| crystal | symmetry | system | method | remark | result |
|---|---|---|---|---|---|
| Al(N(CH3)2)* decomposition to Al* and N(CH3)2* on aluminum-terminated Al3Ta(110) | - | - | r2SCAN+rVV10//rev-vdW-DF2 | the same calculation in rev-vdW-DF2 missed its lab check | forward barrier E_a,fwd, referenced to the adsorbed reactant 0.49 eV |
| gas-phase reaction InH2Br → InH + HBr | - | - | ωB97M(2)//PBE0-D3(BJ) | not checked against measurements | reaction enthalpy change, ΔH_rxn (298 K) 144.6 kJ/mol |
| a-InGaZnO (In:Ga:Zn = 1:2:1) | - | metal atom (of those within 4 Å) whose 1s level changes most at interstitial H (charge +1) | r2SCAN ΔSCF | not checked against measurements; a learned potential made the glass; without the cell's charged background, about 0.2 eV higher per unit of positive charge; some sites include a lasting rearrangement of the glass | avg. ΔBE(Zn 2p) (5 Zn sites, vs. mean Zn BE of the defect-free film) 0.28 eV; minimum Zn 2p core-level shift (CLS) across 5 Zn sites, referenced to the mean Zn binding energy in the defect-free film 0.18 eV; Zn 2p binding energy minus its mean over Zn atoms in the defect-free film, highest of 5 sites where the atom in question is Zn 0.37 eV |
| sapphire (Al2O3) | - | substitutional F impurity at the O site neighboring a missing Al atom, charge -1, spin 1/2, about C1 symmetry, nucleus: Al with 6 O at 1.83 to 1.99 Å, 1.93 Å from the atom with the most spin | HSE06 | - | quadrupole coupling constant C_Q(²⁷Al) 3.12 MHz; asymmetry of the EFG tensor 0.50; integrated spin magnetization in the atom's Voronoi volume -0.006 electrons; integrated s spin density inside the atomic PAW sphere -0.003 electrons; p contribution to the site's PAW-sphere spin magnetisation -0.004 electrons; integrated d spin density inside the atomic PAW sphere -0.001 electrons |
| electron-induced loss of a singly charged fluorine cation from gas-phase TaF(OH) leaving neutral Ta(OH) and 2 free electrons | - | - | r2SCAN-D4//ωB97X-D3(BJ) | not checked against measurements; a ground state's spin is unsure | 0 K thermochemical threshold energy 24.60 eV |
| GaSb | F-43m | 30° partial dislocation of Shockley type, Burgers vector 1/6⟨112⟩, line along ⟨110⟩, glide plane (111), core structure: glide set, with its core atoms paired along the line, dipole array with cores 21 Å apart | r2SCAN | the same calculation in HSE06 missed its lab check | topmost filled level over both cores, measured from the top of the bulk valence band, at a bulk gap of 0.42 eV 0.08 eV; lowest unoccupied state above the bulk valence band maximum, over both dislocation cores, for a bulk band gap of 0.42 eV 0.36 eV |
| V6O13 | C2/m | - | RPBE//rev-vdW-DF2 | not checked against measurements; its phonons are doubtful; open d shells are described poorly without a U | ΔH_f(298 K) from V(s) and O2(g, 1 bar), harmonic approximation -2.181 eV per atom |
| LaB6 | Pm-3m | geometry optimized at the r²SCAN level | r2SCAN + Boltzmann transport with a constant mean free path | not checked against measurements | Δρ_⊥/ρ_0 (orbital, averaged over three axes, Bλ = 100 T·nm) 1.1 %; Δρ_⊥/ρ_0 (orbital, averaged over three axes, Bλ = 1000 T·nm) 17 %; orbital LMR at B × MFP = 100 T nm (mean of three axes) 1.2 %; orbital LMR at B × MFP = 1000 T nm (mean of three axes) 16 % |
| m-ZrO2(-111) hydroxylated with 4.5 bridging OH nm⁻² | - | tricarbonyl(trimethylenemethane)ruthenium adsorbed on a full inhibitor layer of trimethoxy(propyl)silane (bound by Si(nPr)(OMe)3 + H* → SiC5H13O2* + CH4O; 2.3 per nm²), less one molecule per cell,, slab cell with a surface area of 1.33 nm² | r2SCAN+rVV10 | not checked against measurements | energy of molecular adsorption, with negative values meaning bound -1.11 eV |
| non-crystalline In-Ga oxide of metal composition In:Ga = 3:1 | - | In atom (neighbours O at 2.16, 2.19, 2.20, 2.21 and 2.25 Å; H at 1.81 Å; nearest metal In at 3.24 Å; 1.81 Å from the defect) at interstitial H (charge -1; as H on metal; nearest metals In at 1.8 Å, In at 2.1 Å, In at 3.1 Å, In at 3.5 Å and In at 3.7 Å) | r2SCAN | not checked against measurements; a learned potential made the glass; usually not the lowest form at this charge; without the cell's charged background, about 0.2 eV higher per unit of positive charge; with the core hole its sign may differ | ΔE_B(In 1s, initial state) with respect to the pristine-film In average -0.42 eV; initial-state In 1s core-level shift (CLS) from the same atom's binding energy in the pristine structure -0.22 eV |
| bare Rh(111) | - | N atom (bonded to N, and to 2 Rh of the surface) of intact adsorbed N2O, coverage 1.01 per nm² | r2SCAN ΔSCF on r2SCAN+rVV10 geometries | not checked against measurements; at best metastable, as a reacted form is lower | ΔBE(N 1s) relative to N-bonded N in N2O gas, after adding the adsorbate-free surface work function Φ -5.98 eV; N 1s core-level shift in the initial-state approximation (referenced to N bonded to N in gas-phase N2O, with the pre-adsorption work function added) -0.36 eV; screening contribution to the N 1s binding energy shift vs. N bonded to N in gaseous N2O (adsorbate-free surface work function added) -5.62 eV |
| α-quartz GeO2 | P3_121 | substitutional B impurity at the Ge site | DD-RSH-CAM | the carriers may be the host's own; a charge may not be stable; the host's gap may be too wide; this method missed its lab check | (+/0) defect level above the top of the valence band 1.97 eV; (+/0) defect level below the bottom of the conduction band 6.69 eV |